Calculated properties

rutile tin dioxide, +2% uniaxial strain along [100], other dimensions held
functional: PBE+D3
hole mass (harmonic mean over directions): 1.610 m_e

YSc4InN6 (Cm), -1.5% uniaxial strain along [010]
functional: GGA-PBEsol
hole mass (harmonic mean over directions): 0.374 m_e
energy relative to the unstrained cell: 2.833 meV/atom
uniaxial stress, positive in tension: -5.010 GPa